formula; symmetry; theory; bulk modulus (Reuss bound) at 300 K calculated with r²SCAN [GPa]
Cs2ReCl6; Fm-3m; r2SCAN+rVV10, Reuss's bound at 300 K; 13